First-principles data

r²SCAN+rVV10 predicts that monoclinic Hg3OI in C2/m has a net magnetic moment μ of 0.00 Bohr magnetons per atom. r²SCAN+rVV10 gives Cs2KRhF6 in Fm-3m a net magnetic moment μ of 0.00 Bohr magnetons per atom. r²SCAN+rVV10 gives tetragonal ordered InI0.5Br0.5 in P4/mmm a net magnetic moment μ of 0.00 Bohr magnetons per atom. r²SCAN+rVV10 gives GeTeS in I212121 a net magnetic moment μ of 0.00 Bohr magnetons per atom.